Calculated properties

Compound	Space group	Theory	Remark	Result
Sn3RuY3	C2/m	r2SCAN	-	n(Y 4d) per atom summed over filled states 2.0; mean energy of the filled yttrium 4d states measured from the Fermi level -1.96 eV; n(Ru 4d) per atom summed over filled states 7.6; mean energy of the filled ruthenium 4d states measured from the Fermi level -1.77 eV; n(Sn 5s) per atom summed over filled states 1.3; mean energy of the filled tin 5s states measured from the Fermi level -7.76 eV
Ag3CsSe2	C2/m	r2SCAN + spin-orbit coupling	-	energy separation of the spin-split valence bands 0.00 meV; valence-band linear Rashba/Dresselhaus spin-splitting coefficient 0.00 eV Å; energy separation of the spin-split conduction bands 0.00 meV; spin-splitting parameter α of the conduction band 0.00 eV Å
InPd2Mg6	Immm	r2SCAN	-	hyperbolic spectral bandwidth Δ(ħω) 0.00 eV; interband ε2 averaged over 800–2500 nm 59
CsCeTeS	P-6m2	HSE06	-	calculated band gap 2.26 eV
Ca3Pt3Al	Cmcm	r2SCAN	-	product of resistivity and electron mean free path along the least favourable axis 35.7 ×10⁻¹⁶ Ω m²
SnB2S4	P21/c	r2SCAN	-	electron effective mass 0.79 m0
AlNiV2	P4/mmm	r2SCAN	-	Ni quadrupolar coupling magnitude 12.5 MHz; highest ν_NQR(Ni) 6.23 MHz; electric field gradient (EFG) Vzz at aluminum nuclei -1.72 ×10²¹ V/m²; asymmetry parameter of the electric field gradient at Al 0.00; Al quadrupolar coupling magnitude 6.11 MHz; highest ν_NQR(Al) 1.83 MHz
IrNiWV	Pmmm	r2SCAN	-	product of resistivity and electron mean free path along the least favourable axis 9.92 ×10⁻¹⁶ Ω m²
InPd2Ti2Sb	I-42d	HSE06	-	calculated minimum direct band gap 0.73 eV; calculated band gap including spin-orbit coupling 0.71 eV; calculated direct band gap with SOC 0.71 eV
C4H12N2O10P2V2	P21/c	r2SCAN+U+rVV10	-	shortest N–H distance 1.03 Å; shortest H–C distance 1.08 Å; shortest P–O distance 1.53 Å; shortest V–O distance 1.60 Å
Pt2Ba4I	R-3m	r2SCAN+rVV10	-	average Bader volume per Ba atom 36.9 Å^3; average Bader volume per Pt atom 42.4 Å^3; average Bader volume per I atom 51.9 Å^3
RuNiCa2Ge2	P-4m2	r2SCAN	-	hyperbolic spectral bandwidth Δ(ħω) 0.00 eV; interband ε2 averaged over 800–2500 nm 23
CuIrCa2	Amm2	r2SCAN	-	ε2^inter(3 eV) 10; ε2^inter(5 eV) 4.3
RbAs4O6I	P6/mmm	r2SCAN + spin-orbit coupling	-	energy separation of the spin-split valence bands 0.00 meV; valence-band linear Rashba/Dresselhaus spin-splitting coefficient 0.00 eV Å; energy separation of the spin-split conduction bands 0.00 meV; spin-splitting parameter α of the conduction band 0.00 eV Å
Fr2PuF6	P-3m1	r2SCAN+U	-	μ_0M_s 0.24 T
Cu2K3CsP2	Pm	r2SCAN + spin-orbit coupling	-	energy separation of the spin-split valence bands 0.00 meV; energy separation of the spin-split conduction bands 0.00 meV; spin-splitting parameter α of the conduction band 0.08 eV Å
In3RuY3Ge2	P-62m	r2SCAN	-	volume-specific absorption cross-section σ_abs/V of a small sphere in H₂O (400–700 nm) 9.1 μm²/μm³; volume-specific absorption cross-section σ_abs/V of a small sphere in H₂O (700–1350 nm) 3.4 μm²/μm³
Bi2La6As3Te	C2/m	r2SCAN+rVV10	-	product of resistivity and electron mean free path along the least favourable axis 50.5 ×10⁻¹⁶ Ω m²
UNa2Cs2Se4	C2/m	r2SCAN+rVV10	-	volume 31.8 A^3/atom
Au3AgSc4	R-3m	r2SCAN	-	mean net atomic charge of Sc from Bader analysis 1.63 e; mean net atomic charge of Ag from Bader analysis -1.10 e; mean net atomic charge of Au from Bader analysis -1.81 e
RbDyC2O6	C2/c	HSE06	4f levels left out	calculated band gap 6.29 eV
AuPdSc	Cmcm	r2SCAN	-	electric field gradient (EFG) Vzz at scandium nuclei 1.98 ×10²¹ V/m²; asymmetry parameter of the electric field gradient at Sc 0.73; Sc quadrupolar coupling magnitude 10.5 MHz; highest ν_NQR(Sc) 2.13 MHz; electric field gradient (EFG) Vzz at palladium nuclei 6.05 ×10²¹ V/m²; asymmetry parameter of the electric field gradient at Pd 0.63
PaAc2Rb2Se6	C2/m	HSE06	-	calculated minimum direct band gap 2.38 eV
CrNiAgF6	P-31c	r2SCAN+U	-	electric field gradient (EFG) Vzz at chromium nuclei 0.71 ×10²¹ V/m²; asymmetry parameter of the electric field gradient at Cr 0.00; Cr quadrupolar coupling magnitude 2.56 MHz; highest ν_NQR(Cr) 1.28 MHz; electric field gradient (EFG) Vzz at fluorine nuclei -8.08 ×10²¹ V/m²; asymmetry parameter of the electric field gradient at F 0.55